DFT results

| compound | symmetry | theory | remark | largest atom-resolved magnetic moment [μB] | net magnetization [T] | magnitude of the spin polarization at the Fermi level [%] | magnetic energy difference ΔE = E_other − E_FM (lowest-energy other order) [meV per magnetic atom] |
|---|---|---|---|---|---|---|---|
| Ba₂NiPtO₆ | #166 | r2SCAN+U | the magnetic order is undecided | 1.67 | 0.00 | 100 | 2 |